Mg2CuNiGe2 (Ibam), (010) surface, 12.3 Å film
functional: OFR2
remark: doubtful: it includes the strain energy of another functional's geometry
surface energy per unit area: 0.94 J/m2

GaAlBAs$_{3}$ (Cm), (010) surface, 7.5 Å thick layer
functional: WC
remark: doubtful: it includes the strain energy of another functional's geometry
surface energy per unit area: 0.76 J/m2

V$_{2}$MoMn (F$\bar{4}$3m), (110) surface, 6.2 Å thick layer
functional: N12
remark: doubtful: it includes the strain energy of another functional's geometry
surface energy per unit area: 3.17 J/m2

In2GaP2Sb (Imm2), (010) surface, 12.5 Å film
functional: vdW-DF-C09
remark: doubtful: it includes the strain energy of another functional's geometry
surface energy per unit area: 0.83 J/m2

HfGeO$_{4}$ (hafnium germanate) (P4/nbm), (100) surface, 5.1 Å thick layer
functional: r2SCAN+D3(BJ)-ATM
surface energy per unit area: 1.09 J/m2

PtIn$_{5}$ (I4/mcm), (110) surface, 10.5 Å thick layer
functional: HSE06 hybrid DFT
remark: doubtful: it includes the strain energy of another functional's geometry
surface energy per unit area: 0.59 J/m2

PdNi2Sn4 (C2/m), (110) surface, 7.8 Å film
functional: BEEF-vdW
remark: doubtful: it includes the strain energy of another functional's geometry
surface energy per unit area: 0.91 J/m2

Sc3PdGa2 (P4/mmm), (101) surface, 9.4 Å film
functional: HISS
remark: doubtful: it includes the strain energy of another functional's geometry
surface energy per unit area: 1.59 J/m2

La$_{2}$Rh$_{2}$Pd (P4/mbm), (100) surface, 11.0 Å thick layer
functional: r2SCAN meta-GGA
remark: doubtful: the cells may differ in a second way, such as a distortion that only some of them made, so their differences needn't come from the stated change
surface energy per unit area: 1.07 J/m2

Sr5Ca2 (C2/c), (001) surface, 15.9 Å film
functional: WC
remark: doubtful: it includes the strain energy of another functional's geometry
surface energy per unit area: 0.69 J/m2

IrCu$_{8}$ (I4/mmm), (100) surface, 7.6 Å thick layer
functional: rMS-RPBEl
remark: doubtful: it includes the strain energy of another functional's geometry
surface energy per unit area: 1.68 J/m2

HfZrO (P3m1), (11-20) surface, 6.5 Å film
functional: vdW-DF2
remark: doubtful: it includes the strain energy of another functional's geometry
surface energy per unit area: 1.73 J/m2

SrPtAs (P$\bar{6}$m2), (11$\bar{2}$0) surface, 6.4 Å thick layer
functional: r2SCAN+SOC
remark: doubtful: it includes the strain energy of another functional's geometry
surface energy per unit area: 1.04 J/m2

InGaAsSb (P222$_{1}$), (110) surface, 4.3 Å thick layer
functional: HSE06 hybrid DFT
remark: doubtful: it includes the strain energy of another functional's geometry
surface energy per unit area: 0.37 J/m2

Au$_{2}$CuZn$_{4}$ (R$\bar{3}$m), (0001) surface, 20.4 Å thick layer
functional: r2SCAN meta-GGA
surface energy per unit area: 0.90 J/m2

CaHfN$_{2}$ (R$\bar{3}$m), (10$\bar{1}$0) surface, 9.4 Å thick layer
functional: WC
remark: doubtful: it includes the strain energy of another functional's geometry
surface energy per unit area: 3.31 J/m2

WMoSiGe$_{3}$ (Cm), (010) surface, 9.8 Å thick layer
functional: HSE06 hybrid DFT
remark: doubtful: it includes the strain energy of another functional's geometry
surface energy per unit area: 2.47 J/m2

Cs2MgI4 (I4/mmm), (100) surface, 14.5 Å film
functional: MS2
remark: doubtful: it includes the strain energy of another functional's geometry
surface energy per unit area: 0.12 J/m2

TaVMo (P4/nmm), (100) surface, 6.2 Å thick layer
functional: HSE06 hybrid DFT
remark: doubtful: it includes the strain energy of another functional's geometry
surface energy per unit area: 3.02 J/m2

CsKNaP (P$\bar{3}$m1), (10$\bar{1}$0) surface, 13.5 Å thick layer
functional: HSE06 hybrid DFT
surface energy per unit area: 0.38 J/m2

Nb2Ni (I4/mcm), (100) surface, 12.3 Å film
functional: SevenNet-0 (machine-learned potential)
surface energy per unit area: 2.27 J/m2

RhIn2 (Fm-3m), (110) surface, 11.1 Å film
functional: r2SCAN meta-GGA
surface energy per unit area: 1.02 J/m2

RhCo$_{2}$Ni$_{2}$Al$_{5}$ (P4/mmm), (110) surface, 8.1 Å thick layer
functional: HSE06 hybrid DFT
remark: doubtful: it includes the strain energy of another functional's geometry
surface energy per unit area: 1.92 J/m2

Nb$_{4}$V$_{2}$Mo$_{3}$ (P$\bar{3}$m1), (10$\bar{1}$0) surface, 15.5 Å thick layer
functional: r2SCAN meta-GGA
surface energy per unit area: 2.84 J/m2